crystal; space group; case; functional; volume per atom [A^3/atom]
monoclinic IrCS₄; P2₁/c; +0.75% [100] uniaxial strain; PET-MAD-S 1.6 (machine-learned potential); 18.2